C8H5N4NaO4 in P-1 was studied in r2SCAN+rVV10, where its hole density of states mass equals 13 m_e, its effective density of valence states at 300 K equals 1.2e+21 per cm³ and its distance to the next valence band equals 0.00 eV. V6O5F19 in P1 was studied in r2SCAN+U+rVV10, where its hole density of states mass equals 7.6 m_e, its effective density of valence states at 300 K equals 5.3e+20 per cm³ and its distance to the next valence band of its spin equals 1.48 eV. Within r2SCAN+rVV10, CmS2Br2 in C2/m is found to have a hole density of states mass of 14 m_e, an effective density of valence states at 300 K of 1.3e+21 per cm³ and a distance to the next valence band of its spin of 0.27 eV. Within r2SCAN+rVV10, CeTe2Br2 in C2/m is found to have a hole density of states mass of 6.2 m_e, an effective density of valence states at 300 K of 3.9e+20 per cm³ and a distance to the next valence band of its spin of 0.00 eV. BiPS4 in P2_1/c was studied in r2SCAN+rVV10, where its hole density of states mass equals 5.7 m_e, its effective density of valence states at 300 K equals 3.4e+20 per cm³ and its distance to the next valence band equals 0.00 eV. Y(SeH)Se in Pmn2_1 was studied in r2SCAN+rVV10, where its hole density of states mass equals 1.3 m_e, its effective density of valence states at 300 K equals 3.7e+19 per cm³ and its distance to the next valence band equals 0.00 eV. Within r2SCAN+rVV10, LiYI4 in P2/m is found to have a hole density of states mass of 2.6 m_e, an effective density of valence states at 300 K of 1.1e+20 per cm³ and a distance to the next valence band of 0.01 eV. Within r2SCAN+rVV10, KF·2H2O in Pmc2_1 is found to have a hole density of states mass of 7.1 m_e, an effective density of valence states at 300 K of 4.7e+20 per cm³ and a distance to the next valence band of 0.11 eV.